{"formula": "Si vacancy defect near the (001) Si/Si4O5N2 interface", "case": "7.7 Å from interface 1 into the Si, bonded to 4 Si atoms", "xc": "HSE06", "remark": "one site in one model", "net spin moment (charge state -1) [μB]": 1, "shortest distance across the vacancy, Si-Si (charge state -1) [Å]": 2.70, "largest Hirshfeld spin of one atom, on Si (charge state -1) [μB]": 0.24}